DFT results

crystal & space group & case & method & result \\
\hline
GdSF & P4/nmm & - & r2SCAN & formation energy -3.31 eV/atom \\
chalcopyrite NaPN$_{2}$ & - & - & r2SCAN & rms displacement along one axis at 298 K (Na) 0.106 Å; rms displacement along one axis at 298 K (P) 0.054 Å; rms displacement along one axis at 298 K (N) 0.072 Å \\
potassium manganese sulfide (K$_{2}$MnS$_{2}$) & Ibam & - & r2SCAN+rVV10 & isochoric specific heat at 298 K 0.595 J/(g K) \\
IrGeP & Pmn2$_{1}$ & - & r2SCAN & rms displacement at 298 K (P, a) 0.062 Å; rms displacement at 298 K (P, b) 0.057 Å; rms displacement at 298 K (P, c) 0.057 Å \\
ZnSnSbAs & R3m & for T = 600 K & r2SCAN+rVV10 & frequency below which heat is carried (50%) 37 cm-1; frequency below which heat is carried (90%) 73 cm-1 \\
thallium niobium vanadium chloride (Tl$_{2}$Nb$_{6}$VCl$_{18}$) & R$\bar{3}$ & for T = 600 K & r2SCAN+U & cubic forces at classical thermal displacements percent of harmonic 22; four phonon percent of heat carrying phonons scattering 33; tunnelling percent of conductivity 68 \\
zirconium germanide (ZrGe$_{2}$) & Cmcm & for T = 600 K & r2SCAN & frequency below which heat is carried (50%) 113 cm-1; frequency below which heat is carried (90%) 171 cm-1 \\
Be$_{2}$SnGeAs$_{4}$ & I$\bar{4}$ & - & r2SCAN & largest longitudinal e 0.12 C/m²; largest longitudinal d 1.0 pC/N; largest shear d 1.8 pC/N; size of hydrostatic d 0.0 pC/N; largest longitudinal g 8.7 mV m/N; largest thickness coupling k2 0.1 % \\